We ran r2SCAN+rVV10 on a nickel atom occupying an aluminum lattice site ($\mathrm{Ni_{Al}}$) in lithium cadmium aluminum selenide LiCd$_2$AlSe$_4$ [I$\bar{4}$, No. 82] (1-in-5 replacement) and found that its substitutional energy is 3.13 eV.
When a tellurium atom occupying a bromine lattice site ($\mathrm{Te_{Br}}$) (2-fold site) in potassium tribromide [R$\bar{3}$m, No. 166] (1-in-24 replacement) is calculated with AM05 (remark: doubtful: it includes the strain energy of another functional's geometry), the substitutional energy is 1.07 eV.
When a platinum atom occupying a molybdenum lattice site ($\mathrm{Pt_{Mo}}$) in A15 Mo$_3$Ge (1-in-24 replacement) is calculated with DFT-PBEsol, the substitutional energy is 1.25 eV.
We ran DFT (LDA) on a selenium atom occupying an antimony lattice site ($\mathrm{Se_{Sb}}$) in Al$_5$GaAs$_5$Sb [P3m1, No. 156] (1-in-4 replacement) (remark: doubtful: it includes the strain energy of another functional's geometry) and found that its substitutional energy is -0.82 eV.
When an indium atom occupying a germanium lattice site ($\mathrm{In_{Ge}}$) (next to 1 Ge and 4 Rh) in yttrium iridium rhodium germanide Y$_2$IrRh$_3$Ge$_4$ [C222, No. 21] (1-in-12 replacement) is calculated with MACE-MPA-0 (machine-learned potential), the substitutional energy is 1.18 eV.
When a germanium atom occupying an arsenic lattice site ($\mathrm{Ge_{As}}$) in scandium cobalt arsenide Sc$_5$Co$_2$As [Fmmm, No. 69] (1-in-4 replacement) is calculated with DFT-r2SCAN, the substitutional energy is 0.98 eV.
We ran DFT (LDA) on an aluminum atom occupying a cadmium lattice site ($\mathrm{Al_{Cd}}$) in cadmium cyanamide [R$\bar{3}$m, No. 166] (1-in-8 replacement) (remark: doubtful: it includes the strain energy of another functional's geometry) and found that its substitutional energy is -1.85 eV.
We ran DFT-PBEsol on Ge substituting for B in SrInB2O6 [R-3] (1 in 8) and found that its substitutional energy is 1.03 eV.
When a platinum atom occupying a palladium lattice site ($\mathrm{Pt_{Pd}}$) in La$_2$Ir$_3$PdAl$_4$ intermetallic [P$\bar{4}$m2, No. 115] (1-in-4 replacement) is calculated with optB88-vdW (remark: doubtful: it includes the strain energy of another functional's geometry), the substitutional energy is -0.54 eV.
When a strontium atom occupying a calcium lattice site ($\mathrm{Sr_{Ca}}$) in calcium palladium aluminum germanide Ca$_2$Pd$_3$Al$_4$Ge [P$\bar{4}$m2, No. 115] (1-in-8 replacement) is calculated with DFT-PBEsol, the substitutional energy is 0.13 eV.
We ran rev-vdW-DF2 on a tin atom occupying a tantalum lattice site ($\mathrm{Sn_{Ta}}$) (16-fold site) in Ta$_3$Nb$_3$Co$_7$ intermetallic [R3m, No. 160] (1-in-12 replacement) (remark: doubtful: it includes the strain energy of another functional's geometry) and found that its substitutional energy is 1.01 eV.
We ran PET-OMat-S+D3(BJ) (machine-learned potential) on Hf substituting for Mg in Mg2SiO4 [Fd-3m] (1 in 8) and found that its substitutional energy is 2.83 eV.